Calculated properties

We ran PW6B95-D3(BJ)//ωB97X-D3(BJ) on the gas-phase silylation MoH2Cp2 + SiHCl3 → MoH(SiCl3)Cp2 + H2 (remark: not checked against measurements; part of the path wasn't followed, so the barrier may be higher) and found that its ΔH‡ (298 K, singlet path, vs. separated reactants) is 133.4 kJ mol⁻¹.

When the reaction SiH2I2* → SiHI2* + H* on Si-terminated MnP-type RhSi(011) (axes b < a < c) precovered with 4.4 PF3 per nm² (1.58 nm² cell) is calculated with RPBE//rev-vdW-DF2, the reverse activation barrier from the separately adsorbed products is 0.93 eV and the E$_{TS}$ relative to the gas-phase reactant is 2.37 eV.

When the reaction Ni(CH2CHCH2)(Cp)* → Ni(CH2CCH2)(Cp)* + H* on Ni-terminated δ-Ni2Si(100) (axes b < a < c) precovered with 1.9 CH2CHCH2 per nm² (1.05 nm² cell) is calculated with rev-vdW-DF2 (remark: this method missed its lab check on clean surfaces' barriers; the layer rearranges into a higher form than its reference, and a lower one may exist; close to its periodic image, so may depend on the cell's size; DFT didn't follow the whole path), the E$_{TS}$ relative to the gas-phase reactant is -0.83 eV.

When the vacancy-Ga pair ($\mathrm{V_{As}}$–$\mathrm{Ga_{As}}$) in ZB gallium monoarsenide (charge 0, spin 1/2, about C1 symmetry, nucleus: As with 4 Ga at 2.45 to 2.50 Å, 4.12 Å from the atom with the most spin) is calculated with PBEsol on HSE06 geometries, the C$_{Q}$(⁷⁵As) is 18.6 MHz and the integrated spin magnetization in the atom's Voronoi volume is 0.059 electrons.

We ran r2SCAN on a Zn atom (bonded to 4 O; 3.82 Å from the defect) at an O vacancy with one H 2.2 Å away (charge -1; as H on metal; the missing O was bonded to 1 Ga and 3 Zn; the metals nearest to the vacant site are Zn at 1.5 Å, Zn at 1.9 Å, Zn at 2.1 Å, Ga at 2.3 Å and Ga at 3.4 Å) in amorphous Ga-Zn-O with Ga:Zn = 1:1 (remark: such values missed their lab check; a learned potential made the glass; the structure isn't a minimum in HSE06; metals trap two of the electrons) and found that its ⁶⁷Zn C_Q is 30.8 MHz and its EFG tensor asymmetry is 0.38.

We ran PBEsol on HSE06 geometries on the Y-Ti pair ($\mathrm{Y_{Zr}}$–$\mathrm{Ti_{Hf}}$) in HfZrO$_{4}$ (hafnium zirconate) (Pc, No. 7) (polar orthorhombic phase, Hf and Zr in alternate (001) planes, charge 0, spin 1/2, about C1 symmetry, nucleus: Zr with 7 O at 1.98 to 2.29 Å, 3.15 Å from the atom with the most spin) (remark: hardly checked against measurements for such a metal; a lower, rearranged state exists; the isotropic part lacks core polarization) and found that its axial hyperfine parameter b of ⁹¹Zr (defined by A∥ = a + 2b) is -0.38 MHz.

When an ordered monolayer of the carboxylic acid C19H38O2 (R-COOH → RCOO* + H*, R = octadecyl, H* on a surface anion) on bare RuO2(110) (5.1 molecules per nm², 2 per cell) is calculated with rev-vdW-DF2 (remark: this kind of calculation missed its lab check; r2SCAN+rVV10's magnetism here may be an artefact; such changes were mostly too negative; not every molecule is bonded to the surface; protons moved, so the layer isn't quite the equation's product; without spin, though the layer may be magnetic), the work function shift ΔΦ on coating is -1.20 eV.

We ran harmonic transition-state theory on RPBE//rev-vdW-DF2 on Cl loss from SiH$_{3}$Cl* to give SiH$_{3}$* and Cl* on the Si-terminated (112) facet of tetragonal-phase WSi$_{2}$ already carrying 12.9 O adatoms per nm² (1.24 nm² cell) (remark: the surface itself rearranges; it may split as it lands; may include a further rebuilding of the surface; the reactant is unbound in this method, so this means little) and found that its log10 of the forward rate coefficient in s⁻¹ at 200 °C is -8.6, its log10 of the forward rate coefficient in s⁻¹ at 300 °C is -5.0 and its log10 of the forward rate coefficient in s⁻¹ at 400 °C is -2.5.

We ran rev-vdW-DF2 on the bond-breaking step that turns adsorbed CH$_{3}$CCHC(CH$_{3}$)O into adsorbed CH$_{3}$C(O)CHCCH$_{2}$ plus hydrogen adatom on Al/Ru-terminated RuAl(110) and found that its carbon-hydrogen distance in the activated complex (bond being broken) is 1.56 angstrom, its magnitude of the TS imaginary frequency with the slab atoms held fixed is 891 cm⁻¹, its net Bader charge of the adsorbate at the transition state is -1.11 e and its ZPE difference between transition state and initial state is -0.13 eV.

When a Si dangling bond (backed by two O and one Si) with added Br near the interface of SiO2 on Si0.75Ge0.25(110) strained to Si (1.4 Å into the amorphous SiO2 from interface 1) is calculated with HSE06 (remark: one site in one model; the site was built around H, so may be tight; a lower structure may be missing; not checked against measurements), the ΔE(passivation) with Br$_{2}$ molecules as the source or sink of atoms, for ε$_{F}$ at midgap in Si$_{0.75}$Ge$_{0.25}$ (negative values exothermic) is -2.00 eV and the ΔE$_{r}$ of passivation by HBr releasing 1/2 H$_{2}$ (ΔE$_{r}$ < 0 exothermic), E$_{F}$ = midgap of Si$_{0.75}$Ge$_{0.25}$ is -1.45 eV.

When interstitial O in amorphous In-Ga-Zn oxide (In:Ga:Zn = 2:1:3) (at a site where it rests at charge 0 as a peroxide ion, with O bonded to Zn at 2.01 Å, Ga at 2.13 Å, Zn at 2.39 Å, and O bonded to Zn at 1.98 Å, Zn at 2.09 Å, In at 2.50 Å) is calculated with r2SCAN (remark: a learned potential made the glass; not checked against measurements, and a related check on crystals missed; a single hole may be bound too weakly; one site in one model; includes a lasting rearrangement of the glass), the effective Hubbard correlation energy U of the defect is -0.32 eV.

When InAs (F-43m) with F on 3.12% of the As sites (5.6×10²⁰ cm⁻³) (periodic array of neutral dopants, at the undoped r2SCAN+rVV10 lattice, site symmetry mm2, no spin-orbit coupling) is calculated with TASK on r²SCAN geometries (remark: not checked against measurements), the energy shift upon doping of the lowest component of the split valence band maximum is -0.106 eV, the spectral weight of the lowest VBM-derived level is 57 %, the energy of the second-lowest VBM-derived level in the doped crystal relative to the undoped VBM is -0.003 eV and the spectral weight of the second-lowest VBM-derived level is 30 %.

We ran r²SCAN+rVV10 on the etch step (*Ge)2(*GeCl)SiCl + H(g) → (*Ge)2SiHCl + *GeCl• (H• breaking the Si-Ge dimer bond, from the Si side) on Cl-terminated Si$_{0.5}$Ge$_{0.5}$(100)-(2×1) with one Cl per dimer atom (at a site with one Si that starts bonded to Cl at 2.04, Ge at 2.38, Ge at 2.39 and Ge at 2.46 Å, whose 2.46 Å bond breaks, 1.22 nm² cell) (remark: one random arrangement of the alloy) and found that its outward supercell dipole with surface-bound products minus that of the starting surface is 0.04 e Å.

We ran DD-RSH-CAM on Au on In's site in InAl7N8 (Cm) (an ordered alloy) and found that its no-phonon line energy for electron trapping by the defect in charge state 0 is 2.69 eV, its relaxation energy E$_{rel}$ (electron capture, initial charge 0) is 0.57 eV, its mean phonon energy ħω for electron capture at q = 0 is 74 meV, its classical electron capture barrier for charge state 0 is 1.98 eV, its peak emission energy E$_{em}$ for electron capture at charge 0 (if radiative) is 2.12 eV and its emission FWHM at room temperature for electron capture in charge state 0 is 0.51 eV.

We ran r2SCAN on interstitial Ar in TaC (Fm-3m) (most stable site, Ar takes a site of C and pushes that atom out, Ar next to 6 C and 6 Ta, host C displaced off the lattice sites) and found that its q$_{Bader}$(Ar) is -0.25 e and its QTAIM atomic basin volume of Ar is 13.4 Å^3.

When an MFM capacitor at V = 0 (film: Pca21 Hf$_{0.5}$Zr$_{0.5}$O$_{2}$ (001), both electrodes: Mo (110)) (8 cation planes thick, ordered alloy, bcc Mo strained to fit the film, abrupt single-domain model, polarization counted from cubic fluorite, polarized from bottom to top, with one added H atom between cation planes 5 and 6 from the bottom, one per 79 Å², neutral cell) is calculated with r²SCAN+rVV10 (remark: not checked against measurements; includes a change in the film far from the defect), the uncorrected formation energy of the extra H referenced to H$_{2}$ at 0 K is 1.22 eV.

We ran RPBE on rescaled r²SCAN geometries on the Mn-H pair (Mn on Ir's site and interstitial H) in Ir (Fm-3m) (108-site supercell, 3.28 Å apart, sharing 3 host neighbours, H beside 6 Ir) (remark: not checked against measurements) and found that its binding energy of the complex (positive if association is favoured) is 0.034 eV.

When migration of the P interstitial in trigonal Al$_{3}$Ni$_{2}$ (P$\bar{3}$m1, No. 164) (at rest P takes a site of Al and pushes that atom out, in the fastest direction, within the (001) plane, under 1 bar of P2, as if the solution stayed dilute and no compound formed) is calculated with r²SCAN+rVV10 + harmonic transition-state theory on rescaled r²SCAN geometries and vibrations (remark: not checked against measurements; one saddle of the network is mostly a move of host atoms, with an assumed prefactor; beyond the dilute limit, so only a formal value), the base-10 logarithm of the permeability in atoms per meter per second at 100 °C is 8.1.

We ran r2SCAN on Au on Si's site at the Frank partial of vacancy type in Si (Fd-3m) (Burgers vector 1/3⟨111⟩, line along ⟨110⟩, fault plane (111), core structure: 5/7 ring, with every atom fourfold, one defect per 15.4 Å of line) and found that its d$_{NN}$(Au) at the dislocation core, q = -1 is 2.44 angstrom, its net atomic charge of Au at the dislocation core from Löwdin population analysis, charge state -1 is 0.62 e, its distance r from the core center, most stable site, charge state -1 is 2.1 angstrom and its ΔV/V (Voronoi) of its most favorable site in the clean core (q = -1) is 5.8 %.

We ran ωB97M-V//ωB97X-D3(BJ) on the gas-phase dissociative ionization e⁻ + Sb(NEtMe)2(OH) → Sb(NEtMe)2⁺ + OH + 2 e⁻ (remark: not checked against measurements) and found that its thermochemical onset at 0 K is 9.61 eV.

We ran ωB97M-V/SMD//B3LYP-D4 on the aqueous oxidation of the Ge-H bond of GeH$_{2}$(SiH$_{3}$)-H (a SiGe cluster model) by H$_{2}$O$_{2}$ with F⁻ (3 further explicit waters, etchant at 1 mol/L, its parts already together, one-step oxidation) (remark: this method missed its lab check; B3LYP-D4 and ωB97M-V disagree, so the saddle may be misplaced; probably too high, as this functional overestimates saddles with a long O-O bond; ωB97M-V's barriers for Ge and SiGe are far above those from measured etch rates) and found that its Gibbs free energy barrier at 25 °C (largest rise from the reactants or any preceding minimum) is 164.9 kJ mol⁻¹ and its log10 of the Eyring rate constant per bond (s⁻¹) at 25 °C and 1 M preassociated etchant is -16.1.

When an O atom (bonded to 1 H at 0.97 Å, 2 In at 2.30 to 2.32 Å and 1 Hf at 2.50 Å; bonded to the added H; 0.3 Å into the amorphous HfO2 from the interface) at interstitial H (charge +1; at the interface) in a stack of HfO$_{2}$ on InP(001) (In-term.) is calculated with HSE06 ΔSCF (remark: atoms' shifts narrowly missed their lab check; one small model of the interface), the change in the same atom's O 1s binding energy on introducing the defect is 2.26 eV.

When a B atom (bonded to 3 Cl, and to F of the surface) of intact adsorbed BCl3 on F/AlN(0001) at θ = 0.75 F per surface Al (coverage 1.00 per nm²) is calculated with r²SCAN ΔSCF on r²SCAN+rVV10 geometries (remark: not checked against measurements; the slab has an unscreened polarization field; a bond of the surface opens), the B 1s core-level shift with respect to B bound to 3 Cl atoms in gaseous BCl$_{3}$ is 0.48 eV, the initial-state contribution to the B 1s core-level shift relative to B bonded to 3 Cl in gas-phase BCl$_{3}$ is 1.71 eV and the B 1s core-level shift minus its initial-state part, relative to B bonded to 3 Cl in gas-phase BCl$_{3}$ is -1.23 eV.

We ran r²SCAN+rVV10 on Be-Sn co-doped h-BN-like AlN (4.17% Be, 4.17% Sn of cation sites), constrained to be planar (stress-free, one quasi-random Al44Be2Sn2N48 cell) and found that its effective coordination number around Al is 4.6, its average bond length of Al is 1.942 angstrom, its effective coordination number around Be is 3.7, its average bond length of Be is 1.862 angstrom, its effective coordination number around Sn is 4.8 and its average bond length of Sn is 2.057 angstrom.

We ran r2SCAN on Sc at the Mo(110)/TiN(111) coincidence interface with N-terminated TiN (most stable site, one solute atom per 0.98 nm², matched at 14:13 surface cells, rotated by 0.8°, TiN strained by 0.2% and -2.7%) (remark: an idealized interface, with no sites tried inside the TiN) and found that its shortest Sc–N interatomic distance involving the solute is 2.12 angstrom, its shortest Sc–Mo interatomic distance involving the solute is 2.73 angstrom, its Q$_{Bader}$(Sc solute) is 1.58 e and its Voronoi volume of the Sc solute is 14.0 Å^3.

We ran PBEsol on HSE06 geometries on a Mg-on-Si substitution ($\mathrm{Mg_{Si}}$) in 3C-carborundum (3C polytype, charge 0, spin 1, about C3v symmetry, nucleus: Si with 4 C at 1.86 to 1.89 Å, 1.86 Å from the atom with the most spin, mean of 6 alike) (remark: the isotropic part lacks core polarization) and found that its ²⁹Si isotropic hf coupling (A$_{xx}$ + A$_{yy}$ + A$_{zz}$)/3 is 6.96 MHz and its axial component b of the ²⁹Si hyperfine tensor (A∥ = a + 2b) is -0.59 MHz.

When SiH$_{3}$ on Si-terminated tetragonal MoSi$_{2}$(112) with 6.5 preadsorbed I atoms per nm² (1.24 nm² cell) is calculated with rev-vdW-DF2 (remark: this method missed its lab check on clean surfaces; the surface itself rearranges; the layer has a lower arrangement that the search missed), the formation energy with SiH$_{4}$(g) and H$_{2}$(g) as reference states is 0.05 eV and the change in adsorption energy relative to the clean surface (positive = weaker binding) is 0.83 eV.

When H atom on Ru(0001) precovered with 3.1 N,N′-dimethylacetamidinate (Me-amd) groups per nm² (1.59 nm² cell, Me-amd: N,N'-dimethylacetamidinate) is calculated with optB88-vdW//rev-vdW-DF2 (remark: the same calculation in rev-vdW-DF2 missed its lab check on clean surfaces; the clean surface's cell may differ in width), the change in adsorption energy relative to the clean surface (positive = weaker binding) is 0.04 eV.

When the gas-phase dissociative electron attachment e⁻ + NbCl5(OMe2) → NbCl4(OMe2)⁻ + Cl is calculated with PBE0-D3(BJ)//ωB97X-D3(BJ) (remark: not checked against measurements), the thermochemical onset at 0 K is 0.67 eV.

We ran HSE06 ΔSCF on r²SCAN+rVV10 geometries on a C atom (in C2H5S; bonded to 3 H and C) of reacted EtSH (split into C2H5S (on Y) and H (on O)) on clean bixbyite Y$_{2}$O$_{3}$(111) surface (coverage 0.52 per nm²) (remark: not checked against measurements; other products may be lower) and found that its C 1s binding energy shift relative to C bonded to 3 H and C in gas-phase ethanethiol is -1.11 eV.

We ran LAK on r²SCAN geometries on a Zn atom (bonded to 5 O at 1.95 to 2.36 Å) in amorphous In-Ga-Zn-O (In:Ga:Zn = 1:3:6) (defect-free, quenched sample 5) (remark: such values missed their lab check; a learned potential made the glass) and found that its ⁶⁷Zn C_Q is -31.1 MHz.

When the Ti-F pair ($\mathrm{Ti_{Zr}}$–$\mathrm{F_{O}}$) in monoclinic zirconium(IV) oxide (in its lowest form at each charge) is calculated with DD-r²SCAN (remark: not checked against measurements), the E(0/-1) - E$_{VBM}$ is 5.21 eV, the pressure coefficient of the (0/-1) charge transition level with respect to the valence band edge is 31 meV/GPa and the pressure coefficient of E$_{C}$ − ε(0/-1) is -30 meV/GPa.